hafnium germanate (HfGeO4) (I41/a) / r2SCAN / max. principal κL (300 K, BTE, r2SCAN) 13.83 W m⁻¹ K⁻¹
pyrite-type MgSe2 (Pa-3) / r2SCAN / max. principal κL (300 K, BTE, r2SCAN) 6.41 W m⁻¹ K⁻¹ / κL(isotopically pure)/κL(natural) − 1 (r2SCAN, 300 K) 6.63 %
strontium yttrium oxide (SrY2O4) (Pnma) / r2SCAN / max. principal κL (300 K, BTE, r2SCAN) 7.18 W m⁻¹ K⁻¹
In3CuP2S2 (P-4m2) / r2SCAN / max. principal κL (300 K, BTE, r2SCAN) 8.78 W m⁻¹ K⁻¹
CrGeO4 (Cmmm), temperature: 300 / r2SCAN (remark: without scattering by electrons or spins; metallic, and in good metals electrons carry most of the heat; the lattice part leaves out scattering by electrons, so may be too high) / max. principal κL (300 K, BTE, r2SCAN) 41.05 W m⁻¹ K⁻¹ / isotope-pure κph at T = 300 K, averaged over directions (BTE, r2SCAN) 28.92 W m⁻¹ K⁻¹ / lattice thermal conductivity along the a axis at 300 K from the Boltzmann transport equation with r2SCAN 25.26 W m⁻¹ K⁻¹ / b-axis lattice thermal conductivity at 300 K from the Boltzmann transport equation with r2SCAN 18.44 W m⁻¹ K⁻¹ / phonon thermal conductivity along the c axis at 300 K from r2SCAN Boltzmann transport calculations 41.05 W m⁻¹ K⁻¹
AlGeO3 (P-31m) / r2SCAN / max. principal κL (300 K, BTE, r2SCAN) 50.66 W m⁻¹ K⁻¹
Sc2TeSe2 (Immm) / r2SCAN / max. principal κL (300 K, BTE, r2SCAN) 7.20 W m⁻¹ K⁻¹
CdBe4Te5 (I-4), temperature: 300 / r2SCAN+rVV10 / max. principal κL (300 K, BTE, r2SCAN) 11.98 W m⁻¹ K⁻¹ / isotope-pure κph at T = 300 K, averaged over directions (BTE, r2SCAN) 12.68 W m⁻¹ K⁻¹ / relative weight of four-phonon processes in the scattering of heat-conducting phonons at 300 K (r2SCAN Boltzmann transport) 7.4 % / phonon MFP at 50% of cumulative κL at 300 K from the Boltzmann transport equation with r2SCAN 193.5 nm / lattice thermal conductivity along the a axis at 300 K from the Boltzmann transport equation with r2SCAN 11.98 W m⁻¹ K⁻¹ / b-axis lattice thermal conductivity at 300 K from the Boltzmann transport equation with r2SCAN 11.98 W m⁻¹ K⁻¹
Sr6HfO8 (Fm-3m) / r2SCAN / max. principal κL (300 K, BTE, r2SCAN) 4.84 W m⁻¹ K⁻¹
tungsten ditelluride (WTe2) (R3m) / r2SCAN+rVV10 / max. principal κL (300 K, BTE, r2SCAN) 27.33 W m⁻¹ K⁻¹
lutetium platinum fluoride LuPtF7 (P21/c) / r2SCAN / max. principal κL (300 K, BTE, r2SCAN) 2.49 W m⁻¹ K⁻¹
wurtzite-stannite Cu2ZnGeS4 (Pmn21) / r2SCAN / max. principal κL (300 K, BTE, r2SCAN) 9.20 W m⁻¹ K⁻¹
Cu2ZnSiTeSe3 (Cm) / r2SCAN+rVV10 / max. principal κL (300 K, BTE, r2SCAN) 6.15 W m⁻¹ K⁻¹
sodium niobium sulfide NaNbS2 (P63/mmc) / r2SCAN / max. principal κL (300 K, BTE, r2SCAN) 18.91 W m⁻¹ K⁻¹
holmium scandium oxide Ho3ScO6 (R-3) / r2SCAN / max. principal κL (300 K, BTE, r2SCAN) 12.94 W m⁻¹ K⁻¹
barium calcium germanide BaCaGe (Pnma) / r2SCAN / max. principal κL (300 K, BTE, r2SCAN) 1.49 W m⁻¹ K⁻¹
potassium tin arsenide KSn3As3 (Pnma) / r2SCAN+rVV10 / max. principal κL (300 K, BTE, r2SCAN) 3.29 W m⁻¹ K⁻¹
Sr3Sn2O7 (Cmc21) / r2SCAN / max. principal κL (300 K, BTE, r2SCAN) 2.79 W m⁻¹ K⁻¹
lead indium sulfide PbIn2S4 (Pnma) / r2SCAN+rVV10 / max. principal κL (300 K, BTE, r2SCAN) 1.04 W m⁻¹ K⁻¹
magnesium tungsten oxide Mg2WO5 (Cmcm) / r2SCAN / max. principal κL (300 K, BTE, r2SCAN) 5.42 W m⁻¹ K⁻¹
manganese tin fluoride MnSnF6 (R-3), temperature: 300 / r2SCAN (remark: without scattering by spins) / max. principal κL (300 K, BTE, r2SCAN) 4.47 W m⁻¹ K⁻¹ / isotope-pure κph at T = 300 K, averaged over directions (BTE, r2SCAN) 3.65 W m⁻¹ K⁻¹ / lattice thermal conductivity along the a axis at 300 K from the Boltzmann transport equation with r2SCAN 3.23 W m⁻¹ K⁻¹ / b-axis lattice thermal conductivity at 300 K from the Boltzmann transport equation with r2SCAN 3.23 W m⁻¹ K⁻¹ / phonon thermal conductivity along the c axis at 300 K from r2SCAN Boltzmann transport calculations 4.47 W m⁻¹ K⁻¹
InAgTeSe (Cc), temperature: 300 / r2SCAN+rVV10 / max. principal κL (300 K, BTE, r2SCAN) 1.04 W m⁻¹ K⁻¹ / isotope-pure κph at T = 300 K, averaged over directions (BTE, r2SCAN) 0.93 W m⁻¹ K⁻¹ / relative weight of four-phonon processes in the scattering of heat-conducting phonons at 300 K (r2SCAN Boltzmann transport) 34.8 % / phonon MFP at 50% of cumulative κL at 300 K from the Boltzmann transport equation with r2SCAN 29.7 nm / lattice thermal conductivity along the a axis at 300 K from the Boltzmann transport equation with r2SCAN 0.91 W m⁻¹ K⁻¹ / b-axis lattice thermal conductivity at 300 K from the Boltzmann transport equation with r2SCAN 0.87 W m⁻¹ K⁻¹
calcium dialuminate (CaAl4O7) (C2/c) / r2SCAN / max. principal κL (300 K, BTE, r2SCAN) 12.25 W m⁻¹ K⁻¹
chalcopyrite lithium indium telluride (I-42d) / r2SCAN / max. principal κL (300 K, BTE, r2SCAN) 6.35 W m⁻¹ K⁻¹
ordered ZnTe0.25Se0.75 (I-42m), temperature: 300 / r2SCAN / max. principal κL (300 K, BTE, r2SCAN) 12.73 W m⁻¹ K⁻¹ / isotope-pure κph at T = 300 K, averaged over directions (BTE, r2SCAN) 13.18 W m⁻¹ K⁻¹ / 4-phonon to total scattering rate ratio τ_4ph⁻¹/τ_tot⁻¹ for heat-carrying modes at 300 K (r2SCAN) 14.4 % / phonon MFP at 50% of cumulative κL at 300 K from the Boltzmann transport equation with r2SCAN 147.6 nm / lattice thermal conductivity along the a axis at 300 K from the Boltzmann transport equation with r2SCAN 12.73 W m⁻¹ K⁻¹ / b-axis lattice thermal conductivity at 300 K from the Boltzmann transport equation with r2SCAN 12.73 W m⁻¹ K⁻¹
Zn4CdSe4S (Imm2) / r2SCAN / max. principal κL (300 K, BTE, r2SCAN) 11.04 W m⁻¹ K⁻¹ / κL(isotopically pure)/κL(natural) − 1 (r2SCAN, 300 K) 3.15 %
gallium aluminum nitride GaAl2N3 (Cm) / r2SCAN / max. principal κL (300 K, BTE, r2SCAN) 156.03 W m⁻¹ K⁻¹
trisodium oxybromide (Na3OBr) (Pm-3m) / r2SCAN / max. principal κL (300 K, BTE, r2SCAN) 2.09 W m⁻¹ K⁻¹
LiTaTeO6 (R3) / r2SCAN / max. principal κL (300 K, BTE, r2SCAN) 17.11 W m⁻¹ K⁻¹
lutetium molybdenum oxide LuMoO4 (P-1), temperature: 300 / r2SCAN / max. principal κL (300 K, BTE, r2SCAN) 9.82 W m⁻¹ K⁻¹ / isotope-pure κph at T = 300 K, averaged over directions (BTE, r2SCAN) 7.81 W m⁻¹ K⁻¹ / relative weight of four-phonon processes in the scattering of heat-conducting phonons at 300 K (r2SCAN Boltzmann transport) 3.7 % / phonon MFP at 50% of cumulative κL at 300 K from the Boltzmann transport equation with r2SCAN 42.6 nm / lattice thermal conductivity along the a axis at 300 K from the Boltzmann transport equation with r2SCAN 8.41 W m⁻¹ K⁻¹ / b-axis lattice thermal conductivity at 300 K from the Boltzmann transport equation with r2SCAN 7.96 W m⁻¹ K⁻¹
lithium cyanamide (Li2CN2) (I4/mmm) / r2SCAN / max. principal κL (300 K, BTE, r2SCAN) 16.25 W m⁻¹ K⁻¹
MgF2 (Pa-3) / r2SCAN / max. principal κL (300 K, BTE, r2SCAN) 9.76 W m⁻¹ K⁻¹